Simulation summary

According to r2SCAN+U, the neutral Va_{Sr} defect in SrV3O7 (Pnma, #62) (Sr-rich limit) has a defect formation energy of 7.24 eV.
According to DD-RSH-CAM, Br on S's site in Ba2P2S6 (P21/c) (site 4e at 0.31 0.53 0.25) (remark: further charges may be stable) has a transition level above valence band (+1/-1) of 2.62 eV and a transition level below conduction band (+1/-1) of 2.46 eV.